Computed values

rev-vdW-DF2 predicts that chd adsorbed on Mo(110) precovered with 1.7 PhEt per nm² (1.75 nm² cell, PhEt: ethylbenzene, chd: 1,3-cyclohexadiene) (remark: this method missed its lab check on clean surfaces; the search may have missed a lower arrangement of the layer; the clean surface's cell may differ in width) has a change in E_ads with respect to the pristine surface (positive = less strongly bound) of 0.44 eV.
rev-vdW-DF2 gives Si2Cl6 adsorbed on Co/Si-terminated CoSi(100) precovered with 2.6 Me-amd per nm² (1.56 nm² cell, Me-amd: N,N'-dimethylacetamidinate) (remark: this method missed its lab check on clean surfaces; an adsorbed state may be short-lived; the clean surface's cell may differ in width) a change in E_ads with respect to the pristine surface (positive = less strongly bound) of 0.40 eV.